Calculated properties

[HISS] monoclinic ordered NbW2.5Mo2.5 [C2/m], Re_W (next to 3 Mo, 2 Nb and 3 W), with 20% rhenium: D(E) averaged from about 0.4 eV below to about 0.4 eV above E_F = 0.323 states/eV per atom
[GGA-PBEsol] TaWGe [P31m], Ti substituting for Ta, 1 in 9: D(E) averaged from about 0.4 eV below to about 0.4 eV above E_F = 0.456 states/eV per atom
[mBEEF] tetragonal ordered PtCoSi0.5Ge0.5 [P4mm], Ga_Si, 1 out of 4: D(E) averaged from about 0.4 eV below to about 0.4 eV above E_F = 0.445 states/eV per atom, DOS spin polarization near E_F = -54.91 %, net μ_spin per cell = 8.16 Bohr magnetons, largest atomic spin magnetic moment = 1.468 Bohr magnetons
[WC] cubic Se [Pm-3m]: D(E) averaged from about 0.4 eV below to about 0.4 eV above E_F = 0.525 states/eV per atom